DFT results

fcc Rh Σ9 (114)[1-10] symmetrical tilt grain boundary containing Co, dopant on Rh site, 0.82 dopant atoms/nm² | PBEsol | moment on the Co solute atom 1.67 μ_B
Co_Ni at the Σ7 (321)[-111] STGB in CsCl-type NiAl, 3.26 at/nm² of solute | LDA (remark: the functionals differ on the solute's moment) | moment on the Co solute atom 0.00 μ_B